DFT results

SrCuRuGe₂ (space group #119) / AM05 / mean atomic volume 18.4 Å³ per atom
Cu₂CdSiSe₂Te₂ (space group #5) / DFT-HSE06 / electron band mass 0.13 mₑ
ordered CdSe₀.₂Te₀.₈ (space group #160), biaxial ε∥ = -3%, (0001) plane / r2SCAN+D3(BJ)-ATM / mean atomic volume 32.3 Å³ per atom
MnPd5 (space group P-62m), +4.5% shear strain between [1-100] and [11-20] / TM (remark: not the ground state) / theoretical energy band gap 0.00 eV
RaSe (space group Fm-3m), on the lattice of RaTe / HISS+SOC / theoretical energy band gap 2.75 eV
ordered In₀.₆Al₀.₄Sb₀.₄As₀.₆ (space group #160) / SevenNet-l3i5 (machine-learned potential) / GH 19.60 GPa / Young's modulus (Voigt–Reuss–Hill average) 51.89 GPa / elastic stiffness c11 76.25 GPa / elastic stiffness c12 35.67 GPa / elastic stiffness c13 32.67 GPa / elastic stiffness c33 87.65 GPa
GdBr₂I (space group #63) / DD-r2SCANH / maximum local spin moment 6.832 Bohr magnetons
FrAuSe (space group Cmcm), on the lattice of FrAuS / DFT-PBEsol / softest optical mode frequency at q = 0 (negative if unstable) 11.28 1/cm
ZnAl₄Sb₄S (space group #160) / DFT-r2SCAN (remark: without LO-TO splitting) / ω_max(Γ) 438 1/cm
WTi₂SiC₄ (space group #156) / r2SCAN+rVV10 / formation energy from the elements -0.07 eV per atom
ordered SnSe₁.₇₅S₀.₂₅ (space group #160) / DFT-r2SCAN / electron band mass 0.35 mₑ
TiZr4Zn3 (space group P4/mmm) / DFT (LDA) / N(E) within ~0.2 eV of EF 0.766 states/eV per atom